{"formula": "Mg2HgSe3", "sg": "Cc", "case": "(010) surface, 12.7 Å film", "xc": "PBEsol", "ionization energy [eV]": 6.04}
{"formula": "LaGaSbBi", "sg": "#4", "xc": "PBEsol", "lattice constant a [Å]": 4.372, "lattice constant b [Å]": 4.453, "lattice constant c [Å]": 11.67}
{"formula": "Ga₂TeSe", "sg": "#156", "xc": "PET-OMat-S+D3(BJ) (machine-learned potential)", "remark": "without LO-TO splitting", "highest zone-center phonon frequency [cm-1]": 285}
{"formula": "Hf₂Nb₂C₃(001) surface", "sg": "#12", "case": "16.0 Å film", "xc": "r²SCAN+SOC", "work function [eV]": 3.59}
{"formula": "Ti₃AuH₃", "sg": "#223", "case": "neutral C interstitial defect (Cᵢ), 28-atom cell", "xc": "HSEsol", "density of states within about 0.4 eV of the Fermi level [states/eV per atom]": 0.290}
{"formula": "MgSc₃Pd₂(110) surface", "sg": "#123", "case": "7.1 Å film", "xc": "PBEsol", "remark": "doubtful", "density of states within about 0.2 eV of the Fermi level [states/eV per atom]": 0.965}
{"formula": "SrAu₂Ga₂", "sg": "#67", "case": "Al atom occupying a Ga lattice site (Al_Ga) (5-fold site), 1 in 12", "xc": "r2SCAN", "lattice constant a [Å]": 6.304, "lattice constant b [Å]": 6.379, "lattice constant c [Å]": 10.60, "mean distance from the doped site to its 5 nearest neighbours [Å]": 2.578, "change in volume per atom [%]": -0.205}
{"formula": "Y₂Co₂Ga(100) surface", "sg": "#65", "case": "5.6 Å film", "xc": "PBEsol", "net magnetic moment [μB/atom]": 0.28}
{"formula": "Y₂PdCu₃Ga₄", "sg": "#115", "xc": "HSE06", "density of states within about 0.4 eV of the Fermi level [states/eV per atom]": 0.405}
{"formula": "Rb2CdGe", "sg": "Cmcm", "case": "Sb substituting for Ge, 1 in 8", "xc": "PET-OMAD-S (machine-learned potential)", "substitution energy [eV]": -0.89}
{"formula": "Ta₄Nb₅", "sg": "#164", "case": "Mn atom occupying a Ta lattice site (Mn_Ta) (next to 8 Nb), 1 in 16", "xc": "HSE06", "remark": "doubtful: it includes the strain energy of another functional's geometry", "substitution energy [eV]": 1.71}
{"formula": "hexagonal perovskite BaNiO₃", "case": "Mo atom occupying a Ni lattice site (Mo_Ni), 12.5% Mo", "xc": "r2SCAN", "net spin moment of the cell [μB]": 2, "largest spin moment on one atom [μB]": 0.765}
{"formula": "Cu₅Al₄(110) surface", "sg": "#139", "case": "5.6 Å film", "xc": "PBEsol", "remark": "doubtful: the k-mesh, or the interpolation on it, may be too coarse", "work function [eV]": 4.44}
{"formula": "CsRb₃Cd₂Sn₂", "sg": "#6", "case": "neutral missing Sn atom (v_Sn) (8-fold site), 32-atom cell, from the pure elements", "xc": "PBEsol", "remark": "doubtful", "formation energy [eV]": 1.56}
{"formula": "BaZnGe₃", "sg": "#107", "xc": "BLYP", "remark": "doubtful: it includes the strain energy of another functional's geometry", "formation energy [eV/atom]": -0.29}
{"formula": "LiAlSnSe₄", "sg": "#74", "xc": "PBEsol", "onset of strong absorption (10 per μm) [eV]": 2.409, "reflectance at 589 nm [%]": 28.43, "refractive index at 589 nm": 3.249, "extinction coefficient at 589 nm": 0.323, "refractive index at 193 nm": 1.611, "extinction coefficient at 193 nm": 2.176}
{"formula": "Sc₆AlSn", "sg": "#123", "case": "neutral Al on the Sn site (Al_Sn), 32-atom cell, from the pure elements", "xc": "HSE06", "remark": "doubtful: it includes the strain energy of another functional's geometry", "formation energy [eV]": 0.61}
{"formula": "Co₆Cu(001) surface", "sg": "#12", "case": "22.0 Å film", "xc": "HSE06", "theoretical band gap [eV]": 0.00}
{"formula": "Ba₂CuZn", "sg": "#194", "case": "Fe atom occupying a Cu lattice site (Fe_Cu), 1 in 8", "xc": "r2SCAN", "remark": "doubtful", "spin polarisation near the Fermi level [%]": 1.96, "net spin moment of the cell [μB]": 2.765}
{"formula": "SrNi₂Mg₃", "sg": "#191", "xc": "HSE06", "elastic constant C33 [GPa]": 93.73, "elastic constant C44 [GPa]": 33.75, "Poisson's ratio (Hill average)": 0.266, "longitudinal speed of sound in a polycrystal [km/s]": 4.841, "transverse speed of sound in a polycrystal [km/s]": 2.733, "elastic Debye temperature [K]": 329.3}
{"formula": "Ca2Ir4ZnGa3", "sg": "P-4m2", "case": "neutral Ir-on-Zn antisite, 40-atom cell, from the pure elements", "xc": "vdW-DF-cx", "remark": "doubtful: it includes the strain energy of another functional's geometry", "formation energy [eV]": 1.28}
{"formula": "SrAuAs(11-20) surface", "sg": "#187", "case": "4.4 Å film", "xc": "PBEsol", "theoretical smallest direct gap [eV]": 0.559}
{"formula": "V₅S₄", "sg": "#87", "case": "C atom occupying a S lattice site (C_S), 1 in 12", "xc": "HISS", "density of states within about 0.4 eV of the Fermi level [states/eV per atom]": 0.328}
{"formula": "Ca₂ZnGa₃Al₄", "sg": "#115", "xc": "r2SCAN", "density of states within about 0.4 eV of the Fermi level [states/eV per atom]": 0.226}
{"formula": "B2 TiRu", "sg": "#221", "case": "Cd atom occupying a Ti lattice site (Cd_Ti), 1 in 16", "xc": "rev-vdW-DF2", "density of states within about 0.4 eV of the Fermi level [states/eV per atom]": 0.306}
{"formula": "TiNiSi₂(100) surface", "sg": "#129", "case": "10.7 Å film", "xc": "vdW-DF", "work function [eV]": 4.30}
{"formula": "NbMnRuIr", "sg": "#216", "case": "neutral Ir on the Ru site (Ir_Ru), 32-atom cell", "xc": "PBEsol", "density of states within about 0.4 eV of the Fermi level [states/eV per atom]": 0.499, "spin polarisation near the Fermi level [%]": 7.76, "net spin moment of the cell [μB]": 38.2, "largest spin moment on one atom [μB]": 3.708}
{"formula": "K₂SrCdBi₂", "sg": "#115", "xc": "LDA", "elastic Debye temperature [K]": 144.7}
{"formula": "fluorite-type PtAl2", "sg": "Fm-3m", "case": "Bi substituting for Pt, 1 in 16", "xc": "HSE06", "substitution energy [eV]": 3.14}
{"formula": "In₂Ga₃P₅", "sg": "#119", "case": "neutral missing In atom (v_In), 30-atom cell, from the pure elements", "xc": "PET-OMat-S (machine-learned potential)", "formation energy [eV]": 3.61}
{"formula": "VMo₃B₄", "sg": "#6", "xc": "SevenNet-0 (machine-learned potential)", "transverse speed of sound in a polycrystal [km/s]": 3.224, "elastic Debye temperature [K]": 500.0}
{"formula": "Sc₄Rh₈TlInAl₂", "sg": "#139", "xc": "HSE06", "volume [Å³/atom]": 15.6}